Simulation summary

According to r²SCAN, HfPd6Zn (space group P4/mmm) has a volumetric mass density of 12.05 g cm⁻³, a mean distance to the closest neighbouring atom of 2.763 Å, a lattice parameter a of 3.945 Å, a cell parameter along the c axis of 7.811 Å and a Zn-site bond length averaged over the 12 nearest neighbours of 2.766 Å.
According to r2SCAN+SOC, LaCoP (space group I41md) (+1.6% biaxial strain in the (001) plane) has a calculated Eg of 0.00 eV.
According to GAM, tetragonal Al2 Ru1 (space group #139) (remark: without LO-TO splitting) has a maximum zone-center phonon frequency (no LO-TO splitting) of 459 cm^-1.
At the evGW0@r2SCAN level, ZrRu2Si (space group Fm-3m) (-3% uniaxial strain along [001]) shows a calculated smallest direct gap of 0.765 eV.
At the MACE-MPA-0 (machine-learned potential) level, trigonal Mg1 O6 Zn5 (space group #164) (under uniaxial strain of +0.5% in the [0001] direction) shows a V/N of 10.1 A^3/atom.
According to r²SCAN, rhombohedral Mg1 S1 Te3 Zn3 (space group #160) (with the lattice vectors of CdZn3STe3) has a frequency of the lowest Γ-point optical mode (negative values denote imaginary frequencies) of 61.14 cm^-1, a mean electronic dielectric constant ε∞ of 6.632 and a directionally averaged long-wavelength refractive index of 2.575.
According to PBEsol, orthorhombic NiGe (space group Pnma) (+1.5% uniaxial strain along [010]) has a DOS within ~0.2 eV of EF of 0.303 states/eV per atom and a σ_uniaxial (tensile > 0) of 1.373 GPa.
At the r²SCAN level, tetragonal Ga1 Li2 S4 Sc1 (space group #82) shows an average electron effective mass of 0.82 m_0.
According to vdW-DF2, monoclinic Se3 Sn2 Te1 Zn2 (space group #8) has an E_form of -0.47 eV atom⁻¹.
According to LDA, rhombohedral sodium hexafluoroantimonate(V) (space group #148) (with the lattice vectors of NaBiF6) has an average electron effective mass of 0.88 m_0.
According to G0W0+BSE, monoclinic Ga2 O5 Sr1 Zn1 (space group #5) has a refractive index at 589 nm including excitonic effects of 2.018.
At the WC level, tetragonal Al1 Ti2 Zr3 (space group #123) shows a calculated Eg of 0.00 eV.